DFT results

crystal & symmetry & case & functional & remark & result & expt. \\
\hline
BiSbN$_2$F$_2$ & C2/c & isolated sheet, 2L & B3LYP & - & VBM depth below vacuum 7.41 eV & - \\
B20 MnSi & - & - & SevenNet-0 (machine-learned potential) & - & formation energy -0.49 eV per atom & formation enthalpy = -14.48 kcal/mol (298 K) \\
(001) LaNbO$_4$ surface & I4$_1$/a & 8.6 Å thick film & PBEsol & - & VBM depth below vacuum 6.89 eV & - \\
In$_3$GaAl$_2$N$_6$ & P3m1 & substitutional Sc impurity at the In site (ScIn) (site 3 of 3), site fraction 1/9 & PET-OMat-S (machine-learned potential) & - & substitution energy -3.52 eV & - \\
stannite Cu$_2$MnSnS$_4$ & I$\bar{4}$2m & substitutional Ni impurity at the Cu site (NiCu), site fraction 1/8 & PBEsol & - & lattice parameter along the a axis 5.401 Å; lattice parameter c 10.63 Å; mean dopant–neighbour distance over the 4 closest atoms 2.195 Å; relative variation of the volume per atom -0.955 % & - \\
Na3LiAgCl3Br2 & Imm2 & (100) surface, 7.9 Å film & r2SCAN+rVV10 & - & E$_{vac}$ − E$_{CBM}$ 2.90 eV & - \\
Ga$_3$As$_2$N & I$\bar{4}$m2 & - & MACE-MPA-0 (machine-learned potential) & - & formation energy -0.18 eV per atom & - \\
HgSbS$_3$ & - & isolated sheet & PBE & - & effective mass of electrons 0.39 m0 & - \\
Cu$_3$Al$_4$ & C2/m & - & PET-MAD-S 1.6 (machine-learned potential) & without LO-TO splitting & highest optical phonon frequency at Γ 371 1/cm & - \\
MnSiSb2 & P3m1 & (11-20) surface, 6.0 Å film & LDA & - & E$_{vac}$ − E$_F$ 4.95 eV & - \\
In$_2$TeSe & R3m & - & PBE+D3 & - & volume 33.5 Å^3/atom & - \\
Cd$_3$Ag$_2$Hg$_{10}$Te$_{15}$ & P1 & short dopant–dopant distance & r2SCAN & - & minimum Ag–Ag separation 4.559 Å & - \\
beta-quartz-type BeF$_2$ & - & - & HSE06 & - & computed direct band gap 10.50 eV & - \\
(0001) La$_3$Sc surface & P6$_3$/mmc & 5.7 Å thick film & LDA & - & γ$_{surf}$ 0.89 J/m^2 & - \\
(100) alpha-ZrSi surface & Pnma & 14.0 Å thick film & PBE & - & computed band gap E$_g$ 0.00 eV & bulk ZrSi (B27, Pnma): band gap = 0 eV (metallic, no gap) \\
rucklidgeite (PbBi$_2$Te$_4$) & - & isolated sheet, 2L & rVV10 & - & computed direct band gap 0.551 eV & - \\
MnS & R$\bar{3}$m & substitutional O impurity at the S site (OS), site fraction 1/14 & PBEsol & - & total spin moment m$_s$ of the cell 0.000 Bohr magnetons; largest local spin magnetic moment μ$_{spin}$ 4.049 Bohr magnetons & - \\
TaW & - & thin (100)-oriented layer, ca. 8 Å thick & AM05 & - & density of states within about 0.2 eV of the Fermi energy 1.037 states/eV per atom & - \\
(10$\bar{1}$0) MgTe surface & P6$_4$22 & 10.3 Å thick film & HSE06@PBE & - & computed band gap E$_g$ 2.67 eV & bulk MgTe (zincblende, F-43m): band gap = 3.4 eV (direct, low temperature) \\
(110) NiCuAl$_2$ surface & P4/mmm & 8.2 Å thick film & PBE & doubtful & density of states within about 0.2 eV of the Fermi energy 0.365 states/eV per atom & - \\
TaNbN2 & P-6m2 & neutral Ta vacancy, 36-atom cell, from the pure elements & PBEsol & - & E$_{form}$ 3.73 eV & - \\
TeSeO6 & P21/c & - & PBE+D3(BJ) & doubtful & m$_h$* (harmonic average over directions) 1.854 m0 & - \\
MoFe$_2$B$_4$ & - & thin (001)-oriented layer, thickness of about 12 Å, with substitution of the outermost Fe by Co & PBEsol & - & density of states within about 0.2 eV of the Fermi energy 0.562 states/eV per atom; spin polarization near E$_F$ -19.60 %; largest local spin magnetic moment μ$_{spin}$ 0.739 Bohr magnetons & - \\
Ga5PAs4 & R3m & - & PET-MAD-S 1.6 (machine-learned potential) & - & formation energy -0.45 eV per atom & - \\